First-principles data

formula  space group  case  method  remark  result
Ni₂ScLaSi₂  P3̄m1, #164  -  r²SCAN+rVV10  -  density of states within about 0.2 eV of the Fermi level 0.424 states/eV per atom
Al₃Zr₂Hf₂  Cmmm, #65  neutral zirconium vacancy, supercell of 28 atoms  r²SCAN+SOC  -  density of states within about 0.4 eV of the Fermi level 0.644 states/eV per atom
Cd2Hg3S2Te3  R3m  -  r²SCAN  -  volume 31.3 Å³/atom
ordered Si₀.₇₅Ge₀.₂₅S  C2, #5  -  EV93  -  hole mass (harmonic mean over directions) 0.447 m_e
fluorite-type Sn₂Pt  -  substitutional yttrium impurity at the platinum site, 1 out of 8  r²SCAN+SOC  doubtful: it includes the strain energy of another functional's geometry  substitution energy 2.04 eV
(0001) Ru₃Cr surface  P6₃/mmc, #194  10.6 Å slab  GGA-PBEsol  -  net magnetic moment 0.14 μB/atom
Pb4SSe3  C2/m  -  DFT-LDA  doubtful: it includes the strain energy of another functional's geometry  formation energy -0.52 eV/atom
Ba₃Ga₃Si₂NbO₁₄  P321, #150  substitutional yttrium impurity at the barium site, 1 out of 6  HSE  -  calculated widest gap near the Fermi level 5.000 eV; calculated gap between filled and empty levels 0.000 eV
HfSi₂  P2₁/m, #11  -  WC  -  density of states within about 0.4 eV of the Fermi level 0.294 states/eV per atom
(100) AlInBaTe₄ surface  P4/nbm, #125  12.8 Å slab  GGA-PBEsol  -  surface energy 0.22 J/m2
(101) RhIr₄Nb₅ surface  P4/mmm, #123  11.2 Å slab  optB88-vdW  doubtful: it includes the strain energy of another functional's geometry  surface energy 2.91 J/m2
PdFe₇B₄  Amm2, #38  well-separated dopants  SCAN+rVV10  -  density of states within about 0.4 eV of the Fermi level 0.461 states/eV per atom; spin polarisation near the Fermi level -42.14 %; net spin moment of the cell 32.83 μB; largest spin moment on one atom 2.630 μB
InGa3N2As2  P3m1  (11-20) surface, 3.6 Å film  HSE  -  electron affinity 3.25 eV
Cs2Pb2STe2  C2/m  neutral Cs vacancy, 28-atom cell, from the pure elements  DFT-LDA  doubtful: it includes the strain energy of another functional's geometry  formation energy 2.84 eV
ordered In₀.₂₅Ga₀.₅Al₀.₂₅As  Pm, #6  substitutional lead impurity at the aluminum site, 1 out of 4  DFT-LDA  -  calculated gap between filled and empty levels 0.000 eV
(101̄0) Ga₃RhSc₃Si₂ surface  P6̄2m, #189  22.6 Å slab  HSE  -  work function 3.58 eV